Compound  Symmetry  Theory  Direction-averaged hole mass [mₑ]
SbSCl (antimony sulfochloride)  Pnma  r²SCAN+rVV10, averaged at 300 K  0.83
Cs2O2 (cesium peroxide)  Immm  r²SCAN+rVV10, averaged at 300 K  1.71
hexagonal lanthana  -  r²SCAN, averaged at 300 K  2.43
schafarzikite-type MgSb2O4  -  r²SCAN, averaged at 300 K  2.21